* HfTiO4 [I-4m2], -2.4% equibiaxial strain in (001): GW (G0W0 from PBE) theoretical band gap 4.3 eV [measured: HfTiO4 (orthorhombic, Pbcn): optical gap 3.42 eV (nanostructure, nanocrystalline sputtered film, allowed indirect transition, optical transmission)]